Simulation summary

1. W(OH)F$_4$* → WF$_4$* + OH* on W(110): optB88-vdW//rev-vdW-DF2 (remark: this method puts whole depositions too far uphill) reaction energy E$_{rxn}$, non-interacting separate adsorbates -0.49 eV
2. Zn-substituted wurtzite Al$_{0.67}$Sc$_{0.33}$N, 18.8% on cation sites, with 6.25% of N sites vacant to compensate, stress-free, one quasi-random Al23Sc16Zn9N45 cell, uniform polarization reversal through the layered hexagonal structure: DFT-r2SCAN c-axis spontaneous polarization, half the polarization change on switching 81.7 μC cm⁻²
3. diamond-cubic germanium, $\mathrm{Zn_{i}}$, with the pure elements as reservoirs: DFT-HSE06 (remark: an unsure finite-size correction; a lower state may be missing; not checked against measurements) defect formation enthalpy with the Fermi energy at midgap 2.62 eV, thermodynamically stable charge state at E$_F$ = E$_{VBM}$ + E$_g$/2 1 e, defect formation energy ΔH$_D$,q (q = +2, E$_F$ = E$_V$) 2.13 eV, defect formation energy ΔH$_D$,q (q = +1, E$_F$ = E$_V$) 2.24 eV, defect formation energy ΔH$_D$,q (q = 0, E$_F$ = E$_V$) 2.71 eV
4. NH overlayer on HfN(100) with both Hf and N exposed, 1.03 nm² cell: optB88-vdW//rev-vdW-DF2 (remark: not checked against measurements; the program warned about an electronic state) mean reaction energy per adsorbate for forming the adlayer from NH$_3$(g) and H$_2$(g), at 1.0 nm⁻² -0.34 eV
5. gas-phase dissociation LaMe2(OH)⁺ → LaMe2 + OH⁺: ωB97M-V//ωB97X-D3(BJ) (remark: not checked against measurements) fragmentation energy at 0 K 11.23 eV
6. amorphous Si$_3$N$_4$ with 4.3 NH$_2$ and 4.3 NH per 100 Å² of surface, reaction N-H* + AlHMe2 → N-AlMe2* + H2 (AlHMe2 = hydridodimethylaluminium), 1.16 nm² cell: rev-vdW-DF2//r2SCAN+rVV10 (remark: not checked against measurements; its edge-sharing tetrahedra may be unusually reactive; one patch of a glass that a learned potential made; the gaseous product is hardly bound there; the slab has a lower form) reaction energy to the adsorbed products, relative to the separated reactants -1.12 eV
7. amorphous phase of In-Ga-Zn-O with 1:1:4 cation stoichiometry, Zn atom (bonded to 5 O; 3.95 Å from the defect) at an O vacancy holding two H (charge 0; as two H on metals; the missing O was bonded to 1 Ga and 2 Zn; nearest metals Zn at 1.8 Å, Zn at 1.9 Å, Ga at 2.4 Å, Zn at 3.3 Å and Ga at 3.3 Å): LAK on r2SCAN geometries (remark: such values missed their lab check; a learned potential made the glass) electric quadrupole interaction constant C_Q(⁶⁷Zn) 17.4 MHz
8. amorphous Al$_2$O$_3$ film surface with an areal OH density of 7.2/nm², reaction O-H* + MoCl5 → O-MoCl4* + HCl at a full inhibitor layer of ethanol (bound by EtOH + OH* → C2H5O* + H2O; 5.4 per nm²), less one molecule per cell,, 1.11 nm² cell: rev-vdW-DF2//r2SCAN+rVV10 (remark: not checked against measurements; from a constrained structure, not a true saddle; one patch of a glass that a learned potential made; the slab has a lower form) ΔE$_{TS}$ (vs. separated reactants) 0.99 eV, surface reaction barrier starting from the adsorbed state 1.79 eV, transition-state destabilization by the inhibitor (positive if raised), inhibited minus uninhibited surface at their respective best sites 2.00 eV
9. cubic AlIr (No. 221), Ir randomly substituted for Al, 2.8 per 100 lattice sites, or 6% of the Al sites: DFT-PBEsol (remark: a cell changed shape, which a film might not allow) g(E$_F$), electronic density of states per atom at the Fermi level 0.26 states/(eV atom)
10. interstitial H in amorphous Ga-Zn oxide (Ga:Zn = 1:1), 162-atom sample no. 2: r2SCAN + transition-state theory (remark: a learned potential made the glass; the activation energy is too high, to judge by measurements) log10 of the defect diffusion coefficient in cm²/s for charge state +1 at 100 °C -16.1, log10 of the defect diffusion coefficient in cm²/s for charge state +1 at 200 °C -12.9, log10 of the defect diffusion coefficient in cm²/s for charge state +1 at 300 °C -10.9, log10 of the defect diffusion coefficient in cm²/s for charge state +1 at 400 °C -9.5
11. amorphous oxide of In and Ga in the atomic ratio 3:1, In atom (bonded to 5 O and 1 H; to 6 O without the defect; 2.25 Å from the defect) at an O vacancy holding two H (charge +2; as one H on metal and a hydroxyl; the missing O was bonded to 3 In; nearest metals In at 1.8 Å, In at 2.2 Å, In at 2.3 Å, In at 3.7 Å and In at 3.7 Å): DFT-r2SCAN (remark: such values missed their lab check, which had only other elements; a learned potential made the glass; the sign means little, as η is near 1) C_Q(¹¹⁵In) -141 MHz, EFG tensor asymmetry 0.91
12. formation of dmap* and SiH* from SiHOCH(CH$_2$N(CH$_3$)$_2$)(CH$_3$)* on the NiSi(111) surface terminated by Ni and Si, dmap: 1-dimethylamino-2-propoxide: harmonic transition-state theory on optB88-vdW//rev-vdW-DF2 (remark: the same calculation in rev-vdW-DF2 missed its lab check on barriers; the surface itself rearranges; the saddle has no imaginary mode on a rigid slab; the barrier may be too low, as DFT didn't follow the whole path) log10 k$_f$(200 °C) in s⁻¹ 12.5, log10 k$_f$(300 °C) in s⁻¹ 12.5, log10 k$_f$(400 °C) in s⁻¹ 12.5
13. BF$_3$ adsorption complex on clean Cu(111), coverage 1.14 per nm², intact: r2SCAN+rVV10 (remark: this method missed its lab check) adsorbate binding energy E$_b$ (more negative = stronger binding) -0.28 eV
14. orthorhombic PtScSi (No. 62), r2SCAN structure, axes b < a < c: DFT-HSE06 ρ₀λ product along a (constant mean free path approximation) 27.1 ×10⁻¹⁶ Ω m², product of bulk resistivity and electron mean free path for current along b, with constant mean free path 10.2 ×10⁻¹⁶ Ω m², resistivity–mean free path product for transport along c, constant-λ approximation 36.0 ×10⁻¹⁶ Ω m², resistivity × mean free path (constant MFP, based on direction-averaged conductivity) 18.4 ×10⁻¹⁶ Ω m²
15. aqueous cleavage of the Si-H bond of Si(SiH3)3-H (a cluster model of silicon) by HF with acetic acid, 3 further explicit waters, etchant at 1 mol/L, its parts already together, direct path with no adduct: ωB97M-V/SMD//B3LYP-D4 (remark: this method missed its lab check) Gibbs free energy barrier at 25 °C (largest rise from the reactants or any preceding minimum) 89.2 kJ mol⁻¹, log10 of the Eyring rate constant per bond (s⁻¹) at 25 °C and 1 M preassociated etchant -2.8
16. cubic scandium trialuminide (Al$_3$Sc) (No. 221), N at a vacancy trap on the Al sublattice, N next to 3 Al and 2 Sc: DFT-r2SCAN (remark: not checked against measurements) binding energy of interstitial nitrogen to the vacancy excluding ZPE (positive for attraction) 0.70 eV, E$_b$ of interstitial N to the vacancy (with ZPE, E$_b$ > 0 for attraction) 0.69 eV